DFT results

r2SCAN+rVV10 run on R-3m RbHoSe2(0001) on P63/mmc WSe2(0001) finished: work of separation = 0.21 J/m², shortest distance across = 3.46 Å, interface dipole = -1.78 eV
r2SCAN+rVV10 run on P213 RhSi(100) on I23 Bi12GeO20(100) finished: shortest distance across = 1.68 Å, interface dipole = 0.18 eV